Computed values

Within DFT (PBEsol), ordered Sn₀.₅Si₀.₅O₂ in F4̄3m (pressurized to 2 GPa) (remark: doubtful) is found to have a harmonic average of the effective mass of holes over crystal directions of 2.527 mₑ.
Within DFT (r2SCAN), GaAl₆N₇ in R3m (pressurized to 5 GPa) is found to have a harmonic average of the effective mass of holes over crystal directions of 0.734 mₑ.